Simulation summary

1. La$_{2}$AgAuIn$_{2}$Ga$_{4}$ (space group C2), (001) in-plane biaxial strain of +1.6%, no out-of-plane cell relaxation: r2SCAN+SOC calculated bandgap energy 0.0 eV
2. monoclinic gallia, (001) biaxial strain, ε = +1%: HSE06 calculated bandgap energy 4.1 eV [experiment: unstrained Ga2O3 (C2/m): band gap = 4.8 eV (approximate)]
3. YGa4AlN6 (space group P3m1): HSE06 calculated bandgap energy 3.0 eV
4. Rb2TeF4Br2 (space group I4/mmm): PBEsol calculated bandgap energy 2.4 eV
5. MgHg4Se4Te (space group I-4m2), +2.4% biaxial strain in the (001) plane: HISS+SOC calculated bandgap energy 0.4 eV
6. Cd$_{3}$Al$_{2}$Se$_{6}$ (space group R3): DD-RSH-CAM calculated bandgap energy 2.9 eV
7. CdBeSSe (space group Pmn2$_{1}$): PBEsol calculated bandgap energy 1.9 eV
8. CdPtNiZn (space group I-4m2): LDA (VWN) calculated bandgap energy 0.0 eV
9. YPb$_{2}$SbO$_{6}$ (space group C2/m), +4.5% [001]/[010] shear strain: HSE06 calculated bandgap energy 3.4 eV
10. Zr$_{5}$Co (space group P4/mmm), keeping the Ti$_{5}$Co lattice: PBEsol+SOC calculated bandgap energy 0.0 eV
11. triclinic InLi2RbBr5Cl (space group P1), at a pressure of 4 GPa: DD-r2SCANH calculated bandgap energy 5.9 eV
12. Sr$_{2}$IrPdN$_{2}$ (space group Pmmm): HSE06 calculated bandgap energy 0.0 eV
13. CaMg$_{3}$Se$_{4}$ (space group Cm): HSE06 calculated bandgap energy 3.5 eV
14. vanadium(IV) carbide (space group Cmcm), keeping the VB lattice: HSE06 calculated bandgap energy 0.0 eV [experiment: unstrained VC (NaCl type, Fm-3m): band gap = 0 eV (a metal, no gap)]
15. MgGePAs (space group I2$_{1}$2$_{1}$2$_{1}$): HSEsol calculated bandgap energy 1.9 eV
16. NbSi (space group Cmcm): sX-LDA calculated bandgap energy 0.0 eV